Computed values

Within hybrid DFT (HSE06), Cs₂Li₂TiO₄ (cesium lithium titanium oxide) (P1̄) is found to have a magnetization M of 0.00 Bohr magnetons per atom.
Within DFT (r2SCAN), RbAuH₂ (rubidium gold hydride) (R3̄m) is found to have a bulk modulus B_0 of 11 GPa.
LiAl(CN2)2 (P2/m) was studied in r²SCAN+rVV10, where its lowest optic-mode frequency ω_opt,min equals 237 cm⁻¹, its max. Gamma-point phonon frequency (incl. LO/TO splitting) equals 2317 cm⁻¹ and its total hyperbolic bandwidth equals 583 cm⁻¹.
Cs₄HgTeF₄ (P3m1) was studied in rev-vdW-DF2, where its theoretical band gap equals 0.00 eV.